Computed values

crystal, symmetry, system, method, remark, result
FeBi, P-1, -, r²SCAN+rVV10, -, formation energy 0.07 eV/atom
ZnGaN2, Pna21, -, r²SCAN, the magnetic order is undecided, largest atomic moment 0.17 μB; magnetisation 0.11 T; size of the spin polarisation at Fermi level 24 %; lead of parallel spins over the best other order 2 meV per magnetic atom
CuIn3Si2, P2/m, -, r²SCAN, -, formation energy 0.20 eV/atom
TiFe4ZnSi2, P4/mmm, (112) surface, r²SCAN, -, surface energy 1.95 J/m2
YBiSnO₆, P2/c, -, r²SCAN+rVV10, -, density 7.47 g/cm³; energy above competing phases 10 meV/atom; cohesive energy 5.22 eV/atom
Nd₆TcO₁₂, R3̄, -, HSE, 4f levels left out, computed least direct gap 1.63 eV
Hf₂VN₄, R3m, -, r²SCAN, the magnetic order is undecided, largest atomic moment 0.86 μB; magnetisation 0.14 T; size of the spin polarisation at Fermi level 84 %; lead of parallel spins over the best other order 2 meV per magnetic atom
Cu₃Be₂O₅, P4₂/mmc, -, HSE, -, formation energy -1.54 eV/atom
Fe₂Ti₈O₁₉, Amm2, -, r²SCAN+U, -, gain of a spin spiral over the lowest collinear order 7.6 meV per magnetic atom; twist of the spin spiral 299 ° per nm; period of the spin spiral 12 Å; angle from collinear of the spiral's nearest spins that turn 89 °
Bi₂ZnFeTe₅, Cm, -, r²SCAN+rVV10, -, volume 31.7 Å³/atom
(101)-oriented NaSrP surface, P4/nmm, -, r²SCAN+rVV10, -, surface energy 0.74 J/m2
Sc₂NbO₅, P2₁/c, -, r²SCAN, -, volume 13.1 Å³/atom
CaPbO₃, R3c, -, r²SCAN, -, bulk modulus 121 GPa
AlGeBi, Pm, -, r²SCAN+rVV10, -, volume 24.6 Å³/atom
Fe₃As₄, C2/m, -, r²SCAN+rVV10, -, density 7.58 g/cm³; cohesive energy 3.95 eV/atom; states at Fermi level 0.367 per eV per atom
Ti₃AuSb₅, Pnma, -, r²SCAN+rVV10, the magnetic order is undecided, net magnetic moment 0.00 μB/atom